{"compound": "PbTe (111) grown on KSmS2 (0001)", "method": "r2SCAN+rVV10 with HSE06 band edges", "remark": "4f levels left out", "valence offset (film less substrate) [eV]": 1.48, "conduction offset (film less substrate) [eV]": -1.23}
{"compound": "hexagonal BN (0001) grown on MgGeO3 (110)", "method": "r2SCAN+rVV10 with HSE06 band edges", "valence offset (film less substrate) [eV]": 1.31, "conduction offset (film less substrate) [eV]": 2.24}
{"compound": "La2Zr2O7 (110) grown on PrAlO3 (11-20), coincidence cell 2", "method": "r2SCAN+rVV10 with HSE06 band edges", "remark": "4f levels left out", "valence offset (film less substrate) [eV]": 0.355, "conduction offset (film less substrate) [eV]": 0.458}
{"compound": "SnF4 (001) grown on BaO (100)", "method": "r2SCAN+rVV10 with HSE06 band edges", "valence offset (film less substrate) [eV]": -5.30, "conduction offset (film less substrate) [eV]": -2.98}
{"compound": "cubic ZnS (100) grown on Bi2GeO5 (110), coincidence cell 3", "method": "r2SCAN+rVV10 with HSE06 band edges", "valence offset (film less substrate) [eV]": 1.11, "conduction offset (film less substrate) [eV]": 0.985}
{"compound": "cubic ZnS (110) grown on Ho2O3 (110)", "method": "r2SCAN+rVV10 with HSE06 band edges", "remark": "4f levels left out", "valence offset (film less substrate) [eV]": 1.77, "conduction offset (film less substrate) [eV]": -0.360}
{"compound": "Fm-3m PbS(100) on Pnnm RuSb2(101)", "method": "r2SCAN+rVV10 with HSE06 band edges", "valence offset (film less substrate) [eV]": -0.370, "conduction offset (film less substrate) [eV]": -0.449}
{"compound": "MoO3 (100) grown on CaGeN2 (001), coincidence cell 2", "method": "r2SCAN+rVV10 with HSE06 band edges", "valence offset (film less substrate) [eV]": -2.23, "conduction offset (film less substrate) [eV]": -3.03}
{"compound": "HgCdTe2 (100) [zincblende (110)] grown on CdTe (110), coincidence cell 2", "method": "r2SCAN+rVV10 with HSE06 band edges", "valence offset (film less substrate) [eV]": 0.218, "conduction offset (film less substrate) [eV]": -0.641}
{"compound": "SrO2 (001) grown on In2S3 (001)", "method": "r2SCAN+rVV10 with HSE06 band edges", "valence offset (film less substrate) [eV]": 0.286, "conduction offset (film less substrate) [eV]": 3.06}
{"compound": "Aea2 Si2CN4(100) on Fm-3m GeTe(110)", "method": "r2SCAN+rVV10 with HSE06 band edges", "valence offset (film less substrate) [eV]": -2.47, "conduction offset (film less substrate) [eV]": 3.02}
{"compound": "Fm-3m SrO(100) on I4/mmm BaO2(001)", "method": "r2SCAN+rVV10 with HSE06 band edges", "valence offset (film less substrate) [eV]": -0.258, "conduction offset (film less substrate) [eV]": 0.660}
{"compound": "ThOSe (001) grown on InP (110)", "method": "r2SCAN+rVV10 with HSE06 band edges", "valence offset (film less substrate) [eV]": -0.609, "conduction offset (film less substrate) [eV]": -0.680}
{"compound": "ferroelectric orthorhombic ZrO2 (100) grown on Cu2ZnGeS4 (001)", "method": "r2SCAN+rVV10 with HSE06 band edges", "valence offset (film less substrate) [eV]": -3.33, "conduction offset (film less substrate) [eV]": 0.511}
{"compound": "MgB4 (100) grown on CuBS2 (110)", "method": "r2SCAN+rVV10 with HSE06 band edges", "valence offset (film less substrate) [eV]": 1.26, "conduction offset (film less substrate) [eV]": -0.801}
{"compound": "SrS2 (112) grown on NaBr (100)", "method": "r2SCAN+rVV10 with HSE06 band edges", "valence offset (film less substrate) [eV]": 2.56, "conduction offset (film less substrate) [eV]": -0.398}